Within ωB97X-D3(BJ), the reactant complex (RC) of the protolysis Hf(NH2)I3(g) + NH3(g) → Hf(NH2)2I2(g) + HI(g) (spin-zero state) is found to have a Hf–I distance (bond broken in the reaction) of 2.72 Å, a Hf-I Mayer bond order (bond broken by the reaction) of 1.04, a H–N distance (bond broken in the reaction) of 1.02 Å, a H-N Mayer bond order (bond broken by the reaction) of 0.97, a distance between the Hf and N atoms that become bonded in the reaction of 2.39 Å and a Hf-N MBO (bond formed on reaction) of 0.38.